Computed values

Crystal; Space group; Functional; Result
Ni3VSeS3; R3m; r2SCAN; "nickel 3d density of states at the Fermi energy per eV per nickel atom 0.57; vanadium 3d density of states at the Fermi energy per eV per vanadium atom 0.23; selenium 4p density of states at the Fermi energy per eV per selenium atom 0.15; sulfur 3p density of states at the Fermi energy per eV per sulfur atom 0.12"
Pu3SnH; Pm-3m; r2SCAN; "plutonium 6d density of states at the Fermi energy per eV per plutonium atom 0.24; plutonium 5f density of states at the Fermi energy per eV per plutonium atom 3.69; tin 5s density of states at the Fermi energy per eV per tin atom 0.009; tin 5p density of states at the Fermi energy per eV per tin atom 0.12; hydrogen 1s density of states at the Fermi energy per eV per hydrogen atom 0.002"